Calculated properties

## elementary step MoOF* + * → MoF* + O* on Mo(110)
harmonic transition-state theory on RPBE//rev-vdW-DF2 results
log10 of the rate constant of the forward reaction in s⁻¹ at 200 °C: 6.7
log10 of the rate constant of the forward reaction in s⁻¹ at 300 °C: 7.7
log10 of the rate constant of the forward reaction in s⁻¹ at 400 °C: 8.5
log₁₀(k_−1/s⁻¹), reverse step, per site with θ = 1 for each reacting adsorbate, T = 300 °C: 5.6

## reaction cyclo[C(C(C)(CH2))CCC(CH2)CHCH]* → cyclo[C(CC)CCC(CH2)CHCH]* + CH2* on Ru(10-15)
harmonic transition-state theory on optB88-vdW//rev-vdW-DF2 results
remark: the same calculation in rev-vdW-DF2 missed its lab check on barriers
log10 of the rate constant of the forward reaction in s⁻¹ at 200 °C: -1.3
log10 of the rate constant of the forward reaction in s⁻¹ at 300 °C: 1.2
log10 of the rate constant of the forward reaction in s⁻¹ at 400 °C: 3.0
log₁₀(k_−1/s⁻¹), reverse step, per site with θ = 1 for each reacting adsorbate, T = 300 °C: 3.7